{"formula": "tetragonal BiPt4Pd5", "sg": "I4/mmm, #139", "case": "(114)-oriented surface", "xc": "r²SCAN", "surface energy σ [J/m²]": 1.53}
{"formula": "Bi2WO6", "sg": "Aea2", "case": "(031) surface", "xc": "r²SCAN", "surface energy σ [J/m²]": 0.71}
{"formula": "CdBe3Te4", "sg": "P-43m", "case": "(210) surface", "xc": "r²SCAN+rVV10", "surface energy σ [J/m²]": 0.60}
{"formula": "Ni3IrAs3Se5", "sg": "P1", "case": "(100) surface, no spin", "xc": "r²SCAN", "surface energy σ [J/m²]": 0.51}
{"formula": "cubic Cu3Ni", "sg": "Pm-3m, #221", "case": "(221)-oriented surface, no spin", "xc": "r²SCAN", "surface energy σ [J/m²]": 1.96}
{"formula": "MnSn3O8", "sg": "Cmmm", "case": "(110) surface", "xc": "r²SCAN+rVV10", "surface energy σ [J/m²]": 1.61}
{"formula": "trigonal Rh6Na11KF36", "sg": "P3, #143", "case": "(11-20)-oriented surface", "xc": "r²SCAN", "surface energy σ [J/m²]": 0.31}
{"formula": "monoclinic LaCaLiTeO6", "sg": "Pc, #7", "case": "(10-1)-oriented surface", "xc": "r²SCAN", "surface energy σ [J/m²]": 0.99}
{"formula": "4H-silicon carbide", "case": "(10-12)-oriented surface", "xc": "r²SCAN", "remark": "may be polar", "surface energy σ [J/m²]": 3.65, "observed": "SiC (hexagonal, P63mc): mean surface energy 3 J/m²"}
{"formula": "monoclinic La23RuO48", "sg": "Pm, #6", "case": "(021)-oriented surface", "xc": "r²SCAN", "remark": "may be polar", "surface energy σ [J/m²]": 0.79}
{"formula": "hexagonal CuTiHf", "sg": "P63/mmc, #194", "case": "(10-12)-oriented surface", "xc": "r²SCAN", "surface energy σ [J/m²]": 1.81}
{"formula": "FeAl3O6", "sg": "R3", "case": "(0001) surface", "xc": "r²SCAN", "remark": "may be polar", "surface energy σ [J/m²]": 1.58}
{"formula": "orthorhombic CrAgCs2Te4", "sg": "Fddd, #70", "case": "(013)-oriented surface", "xc": "r²SCAN+rVV10", "remark": "perhaps lowered by a distortion", "surface energy σ [J/m²]": 0.24}
{"formula": "trigonal Ga7Hf10", "sg": "P-31m, #162", "case": "(2-1-12)-oriented surface", "xc": "r²SCAN", "surface energy σ [J/m²]": 1.75}
{"formula": "Ta4PtZn2", "sg": "Cmmm", "case": "(021) surface", "xc": "r²SCAN", "surface energy σ [J/m²]": 2.41}
{"formula": "V2Ru3Ir3", "sg": "P-6m2", "case": "(10-13) surface", "xc": "r²SCAN", "surface energy σ [J/m²]": 2.83}
{"formula": "rhombohedral C8O15S", "sg": "R3, #146", "case": "(12-32)-oriented surface", "xc": "r²SCAN+rVV10", "surface energy σ [J/m²]": 0.11}
{"formula": "rhombohedral NiFe3NbSc", "sg": "R3m, #160", "case": "(02-21)-oriented surface", "xc": "r²SCAN", "surface energy σ [J/m²]": 2.27}
{"formula": "cubic YKCs2H6", "sg": "Fm-3m, #225", "case": "(110)-oriented surface", "xc": "r²SCAN", "surface energy σ [J/m²]": 0.27}
{"formula": "monoclinic IrOsSiP7", "sg": "Pc, #7", "case": "(110)-oriented surface", "xc": "r²SCAN", "remark": "may be polar", "surface energy σ [J/m²]": 1.54}
{"formula": "LiB2PN4", "sg": "I-42m", "case": "(101) surface", "xc": "r²SCAN", "surface energy σ [J/m²]": 1.04}
{"formula": "orthorhombic ordered In1.5Al0.5O3", "sg": "Pnma, #62", "case": "(102)-oriented surface", "xc": "r²SCAN", "surface energy σ [J/m²]": 1.31}
{"formula": "La4O5Te", "sg": "I-4m2", "case": "(105) surface", "xc": "r²SCAN", "remark": "may be polar", "surface energy σ [J/m²]": 0.69}
{"formula": "Dy12Ti2Si10O41", "sg": "C2/m", "case": "(40-1) surface", "xc": "r²SCAN", "surface energy σ [J/m²]": 1.38}
{"formula": "cubic Al5Bi3O12", "sg": "Ia-3d, #230", "case": "(110)-oriented surface", "xc": "r²SCAN", "remark": "perhaps lowered by a distortion", "surface energy σ [J/m²]": 1.87}
{"formula": "LiCu3", "sg": "I4/mmm", "case": "(213) surface", "xc": "r²SCAN", "surface energy σ [J/m²]": 1.32}
{"formula": "orthorhombic Ni2Hf3Si3", "sg": "Cmcm, #63", "case": "(001)-oriented surface, no spin", "xc": "r²SCAN", "surface energy σ [J/m²]": 2.27}
{"formula": "triclinic Ga7AgGd8O24", "sg": "P-1, #2", "case": "(110)-oriented surface", "xc": "r²SCAN", "surface energy σ [J/m²]": 1.19}
{"formula": "CaLa2S4", "sg": "I-42d", "case": "(100) surface, another cut", "xc": "r²SCAN", "surface energy σ [J/m²]": 0.74}
{"formula": "monoclinic ordered WSe1.5S0.5", "sg": "Cm, #8", "case": "(10-1)-oriented surface", "xc": "r²SCAN", "remark": "may be polar", "surface energy σ [J/m²]": 0.71}
{"formula": "trigonal GeW18S35", "sg": "P3m1, #156", "case": "(11-20)-oriented surface", "xc": "r²SCAN+rVV10", "surface energy σ [J/m²]": 2.08}
{"formula": "monoclinic Au14GdNaSe16", "sg": "C2/m, #12", "case": "(10-1)-oriented surface", "xc": "r²SCAN+rVV10", "surface energy σ [J/m²]": 0.57}